First-principles data

Within scalar-relativistic PBE0, the Zr + Pt system (two neutral atoms in free space) (lowest electronic state found, classical scattering by the repulsive part of the potential, by centre-of-mass energy) (remark: not checked against measurements) is found to have a diffusion cross-section Q⁽¹⁾ at E = 100 eV of 4.91 Å², a diffusion cross-section Q⁽¹⁾ at E = 300 eV of 3.31 Å², a diffusion cross-section Q⁽¹⁾ at E = 1000 eV of 1.96 Å² and a diffusion cross-section Q⁽¹⁾ at E = 3000 eV of 1.09 Å².
the Zn + Ta system (two neutral atoms in free space) (lowest electronic state found, classical scattering by the repulsive part of the potential, by centre-of-mass energy) was studied in scalar-relativistic r²SCAN (remark: not checked against measurements), where its diffusion cross-section Q⁽¹⁾ at E = 100 eV equals 4.33 Å², its diffusion cross-section Q⁽¹⁾ at E = 300 eV equals 2.77 Å², its diffusion cross-section Q⁽¹⁾ at E = 1000 eV equals 1.60 Å² and its diffusion cross-section Q⁽¹⁾ at E = 3000 eV equals 0.903 Å².
Within scalar-relativistic r²SCAN, the O + In system (two neutral atoms in free space) (lowest electronic state found, classical scattering by the repulsive part of the potential, by centre-of-mass energy) (remark: not checked against measurements) is found to have a diffusion cross-section Q⁽¹⁾ at E = 100 eV of 2.98 Å², a diffusion cross-section Q⁽¹⁾ at E = 300 eV of 1.75 Å², a diffusion cross-section Q⁽¹⁾ at E = 1000 eV of 0.874 Å² and a diffusion cross-section Q⁽¹⁾ at E = 3000 eV of 0.398 Å².
the Al + Y system (two neutral atoms in free space) (lowest electronic state found, classical scattering by the repulsive part of the potential, by centre-of-mass energy) was studied in scalar-relativistic CCSD(T) (remark: not checked against measurements), where its diffusion cross-section Q⁽¹⁾ at E = 100 eV equals 3.91 Å², its diffusion cross-section Q⁽¹⁾ at E = 300 eV equals 2.17 Å², its diffusion cross-section Q⁽¹⁾ at E = 1000 eV equals 1.03 Å² and its diffusion cross-section Q⁽¹⁾ at E = 3000 eV equals 0.481 Å².
Within scalar-relativistic CCSD(T), the Na + Co system (two neutral atoms in free space) (lowest electronic state found, classical scattering by the repulsive part of the potential, by centre-of-mass energy) (remark: not checked against measurements; less sure, as one determinant describes the pair poorly) is found to have a diffusion cross-section Q⁽¹⁾ at E = 3000 eV of 0.331 Å².
the S + La system (two neutral atoms in free space) (lowest electronic state found, classical scattering by the repulsive part of the potential, by centre-of-mass energy) was studied in scalar-relativistic CCSD(T) (remark: not checked against measurements), where its diffusion cross-section Q⁽¹⁾ at E = 100 eV equals 4.70 Å², its diffusion cross-section Q⁽¹⁾ at E = 300 eV equals 2.80 Å² and its diffusion cross-section Q⁽¹⁾ at E = 1000 eV equals 1.37 Å².
Within scalar-relativistic PBE0, the Ti + In system (two neutral atoms in free space) (lowest electronic state found, classical scattering by the repulsive part of the potential, by centre-of-mass energy) (remark: not checked against measurements) is found to have a diffusion cross-section Q⁽¹⁾ at E = 100 eV of 4.47 Å², a diffusion cross-section Q⁽¹⁾ at E = 300 eV of 2.67 Å², a diffusion cross-section Q⁽¹⁾ at E = 1000 eV of 1.41 Å² and a diffusion cross-section Q⁽¹⁾ at E = 3000 eV of 0.726 Å².
Within scalar-relativistic MP2, an isolated pair of neutral Ca and Pt atoms (lowest electronic state found, classical scattering by the repulsive part of the potential, by centre-of-mass energy) (remark: not checked against measurements) is found to have a diffusion cross-section Q⁽¹⁾ at E = 100 eV of 4.20 Å².
Within scalar-relativistic CCSD(T), an isolated pair of neutral H atoms (lowest electronic state found, classical scattering by the repulsive part of the potential, by centre-of-mass energy) (remark: not checked against measurements) is found to have a diffusion cross-section Q⁽¹⁾ at E = 100 eV of 0.0537 Å².
the Al + Os system (two neutral atoms in free space) (lowest electronic state found, classical scattering by the repulsive part of the potential, by centre-of-mass energy) was studied in scalar-relativistic ωB97M-V (remark: not checked against measurements), where its diffusion cross-section Q⁽¹⁾ at E = 100 eV equals 3.85 Å², its diffusion cross-section Q⁽¹⁾ at E = 300 eV equals 2.37 Å², its diffusion cross-section Q⁽¹⁾ at E = 1000 eV equals 1.23 Å² and its diffusion cross-section Q⁽¹⁾ at E = 3000 eV equals 0.622 Å².
the Co + Bi system (two neutral atoms in free space) (lowest electronic state found, classical scattering by the repulsive part of the potential, by centre-of-mass energy) was studied in scalar-relativistic CCSD(T) (remark: not checked against measurements; less sure, as one determinant describes the pair poorly), where its diffusion cross-section Q⁽¹⁾ at E = 100 eV equals 4.78 Å² and its diffusion cross-section Q⁽¹⁾ at E = 300 eV equals 3.06 Å².
Within scalar-relativistic ωB97M-V, the Zr + Sn system (two neutral atoms in free space) (lowest electronic state found, classical scattering by the repulsive part of the potential, by centre-of-mass energy) (remark: not checked against measurements) is found to have a diffusion cross-section Q⁽¹⁾ at E = 100 eV of 5.37 Å², a diffusion cross-section Q⁽¹⁾ at E = 300 eV of 3.34 Å², a diffusion cross-section Q⁽¹⁾ at E = 1000 eV of 1.86 Å² and a diffusion cross-section Q⁽¹⁾ at E = 3000 eV of 0.994 Å².
Within scalar-relativistic r²SCAN, the Ti + Rb system (two neutral atoms in free space) (lowest electronic state found, classical scattering by the repulsive part of the potential, by centre-of-mass energy) (remark: not checked against measurements) is found to have a diffusion cross-section Q⁽¹⁾ at E = 100 eV of 4.22 Å², a diffusion cross-section Q⁽¹⁾ at E = 300 eV of 2.51 Å², a diffusion cross-section Q⁽¹⁾ at E = 1000 eV of 1.27 Å² and a diffusion cross-section Q⁽¹⁾ at E = 3000 eV of 0.616 Å².
the Ge + Xe system (two neutral atoms in free space) (lowest electronic state found, classical scattering by the repulsive part of the potential, by centre-of-mass energy) was studied in scalar-relativistic PBE0 (remark: not checked against measurements), where its diffusion cross-section Q⁽¹⁾ at E = 100 eV equals 5.08 Å², its diffusion cross-section Q⁽¹⁾ at E = 300 eV equals 3.09 Å², its diffusion cross-section Q⁽¹⁾ at E = 1000 eV equals 1.71 Å² and its diffusion cross-section Q⁽¹⁾ at E = 3000 eV equals 0.891 Å².
Within scalar-relativistic ωB97M-V, the Tc + Cs system (two neutral atoms in free space) (lowest electronic state found, classical scattering by the repulsive part of the potential, by centre-of-mass energy) (remark: not checked against measurements) is found to have a diffusion cross-section Q⁽¹⁾ at E = 100 eV of 5.54 Å², a diffusion cross-section Q⁽¹⁾ at E = 300 eV of 3.56 Å², a diffusion cross-section Q⁽¹⁾ at E = 1000 eV of 1.97 Å² and a diffusion cross-section Q⁽¹⁾ at E = 3000 eV of 1.07 Å².
the Nb + In system (two neutral atoms in free space) (lowest electronic state found, classical scattering by the repulsive part of the potential, by centre-of-mass energy) was studied in scalar-relativistic MP2 (remark: not checked against measurements; less sure, as one determinant describes the pair poorly), where its diffusion cross-section Q⁽¹⁾ at E = 100 eV equals 5.23 Å², its diffusion cross-section Q⁽¹⁾ at E = 300 eV equals 3.27 Å², its diffusion cross-section Q⁽¹⁾ at E = 1000 eV equals 1.84 Å² and its diffusion cross-section Q⁽¹⁾ at E = 3000 eV equals 0.996 Å².
Within scalar-relativistic MP2, the P + Os system (two neutral atoms in free space) (lowest electronic state found, classical scattering by the repulsive part of the potential, by centre-of-mass energy) (remark: not checked against measurements) is found to have a diffusion cross-section Q⁽¹⁾ at E = 100 eV of 3.90 Å² and a diffusion cross-section Q⁽¹⁾ at E = 300 eV of 2.48 Å².
the C + In system (two neutral atoms in free space) (lowest electronic state found, classical scattering by the repulsive part of the potential, by centre-of-mass energy) was studied in scalar-relativistic CCSD(T) (remark: not checked against measurements), where its diffusion cross-section Q⁽¹⁾ at E = 100 eV equals 2.69 Å², its diffusion cross-section Q⁽¹⁾ at E = 300 eV equals 1.54 Å², its diffusion cross-section Q⁽¹⁾ at E = 1000 eV equals 0.748 Å² and its diffusion cross-section Q⁽¹⁾ at E = 3000 eV equals 0.325 Å².
Within scalar-relativistic Hartree-Fock, an isolated pair of neutral Sb and Hg atoms (lowest electronic state found, classical scattering by the repulsive part of the potential, by centre-of-mass energy) (remark: not checked against measurements) is found to have a diffusion cross-section Q⁽¹⁾ at E = 100 eV of 5.93 Å², a diffusion cross-section Q⁽¹⁾ at E = 300 eV of 3.93 Å², a diffusion cross-section Q⁽¹⁾ at E = 1000 eV of 2.27 Å² and a diffusion cross-section Q⁽¹⁾ at E = 3000 eV of 1.27 Å².
an isolated pair of neutral K and Kr atoms (lowest electronic state found, classical scattering by the repulsive part of the potential, by centre-of-mass energy) was studied in scalar-relativistic Hartree-Fock (remark: not checked against measurements), where its diffusion cross-section Q⁽¹⁾ at E = 100 eV equals 4.69 Å², its diffusion cross-section Q⁽¹⁾ at E = 300 eV equals 2.58 Å², its diffusion cross-section Q⁽¹⁾ at E = 1000 eV equals 1.21 Å² and its diffusion cross-section Q⁽¹⁾ at E = 3000 eV equals 0.578 Å².
an isolated pair of neutral B and P atoms (lowest electronic state found, classical scattering by the repulsive part of the potential, by centre-of-mass energy) was studied in scalar-relativistic ωB97M-V (remark: not checked against measurements), where its diffusion cross-section Q⁽¹⁾ at E = 100 eV equals 1.77 Å², its diffusion cross-section Q⁽¹⁾ at E = 300 eV equals 0.858 Å², its diffusion cross-section Q⁽¹⁾ at E = 1000 eV equals 0.348 Å² and its diffusion cross-section Q⁽¹⁾ at E = 3000 eV equals 0.122 Å².
an isolated pair of neutral Fe and Se atoms (lowest electronic state found, classical scattering by the repulsive part of the potential, by centre-of-mass energy) was studied in scalar-relativistic r²SCAN (remark: not checked against measurements), where its diffusion cross-section Q⁽¹⁾ at E = 100 eV equals 3.67 Å², its diffusion cross-section Q⁽¹⁾ at E = 300 eV equals 2.32 Å², its diffusion cross-section Q⁽¹⁾ at E = 1000 eV equals 1.24 Å² and its diffusion cross-section Q⁽¹⁾ at E = 3000 eV equals 0.620 Å².
Within scalar-relativistic MP2, the He + Al system (two neutral atoms in free space) (lowest electronic state found, classical scattering by the repulsive part of the potential, by centre-of-mass energy) (remark: not checked against measurements) is found to have a diffusion cross-section Q⁽¹⁾ at E = 100 eV of 1.11 Å², a diffusion cross-section Q⁽¹⁾ at E = 300 eV of 0.451 Å², a diffusion cross-section Q⁽¹⁾ at E = 1000 eV of 0.133 Å² and a diffusion cross-section Q⁽¹⁾ at E = 3000 eV of 0.0380 Å².
the He + W system (two neutral atoms in free space) (lowest electronic state found, classical scattering by the repulsive part of the potential, by centre-of-mass energy) was studied in scalar-relativistic ωB97M-V (remark: not checked against measurements), where its diffusion cross-section Q⁽¹⁾ at E = 100 eV equals 1.73 Å², its diffusion cross-section Q⁽¹⁾ at E = 300 eV equals 0.904 Å², its diffusion cross-section Q⁽¹⁾ at E = 1000 eV equals 0.389 Å² and its diffusion cross-section Q⁽¹⁾ at E = 3000 eV equals 0.156 Å².